Calculated properties

compound & space group & method & intraband plasma frequency [eV] & rms band velocity at the Fermi level [×10⁵ m/s] & ρλ [×10⁻¹⁶ Ω m²] & lowest plasma frequency ω$_{p}$ [eV] & Drude plasma energy (maximum over directions) [eV] & product of resistivity and electron mean free path along the most favourable axis [×10⁻¹⁶ Ω m²] \\
\hline
Rh4AgIn5 & P4/mmm & DFT (r2SCAN) & 4.74 & 6.33 & 15.3 & 4.45 & 5.27 & 12.1 \\
Ca3AgSn12 & P4/mmm & DFT (r2SCAN) & 4.92 & 8.42 & 18.7 & 4.66 & 5.41 & 16.9 \\
Ir2 Pt1 Rh3 & P4/mmm & DFT (r2SCAN) & 7.98 & 5.51 & 4.56 & 7.06 & 8.40 & 4.11 \\
Zr3AgGa3 & C2/m & DFT (r2SCAN) & 2.48 & 2.90 & 26.5 & 2.08 & 2.73 & 23.2 \\
Ba3 Ni2 Zn4 & C2/m & DFT (r2SCAN) & 3.03 & 3.60 & 21.2 & 2.16 & 3.59 & 17.2 \\
Ag2 Ca1 Ga1 & R$\bar{3}$m & DFT (r2SCAN) & 6.06 & 9.17 & 13.0 & 4.84 & 6.58 & 11.6 \\
Ag1 Ca6 Si2 & Immm & DFT (r2SCAN) & 1.69 & 2.85 & 54.4 & 1.05 & 2.22 & 35.6 \\
Ge3 Ir4 La2 Li1 & P$\bar{4}$m2 & DFT (r2SCAN) & 3.26 & 4.13 & 20.3 & 2.87 & 3.44 & 18.3 \\